crystal	symmetry	system	functional	remark	isotropic ⁶⁹Ga hyperfine coupling a [MHz]	axial ⁶⁹Ga hyperfine coupling b (A∥ = a + 2b) [MHz]
wurtzite gallium mononitride	P6₃mc	F–F complex (F_N–F_N), charge +1, spin 1/2, about C1 symmetry, nucleus: Ga with 3 N at 1.95 to 1.99 Å, with the most spin	HSE	this charge is never the stable one; the isotropic part lacks core polarization	1094	49.5
beta-gallium sesquioxide	-	substitutional Li on the Ga site (Li_Ga), charge +1, spin 3/2, on the Ga site with 4 O at a mean 1.84 Å, about Cs symmetry, nucleus: Ga with 4 O at 1.82 to 1.89 Å, 3.54 Å from the atom with the most spin, mean of 2 alike	DD-PBE0 on HSE06 geometries	the ground state is unsure; the isotropic part lacks core polarization	-25.8	0.42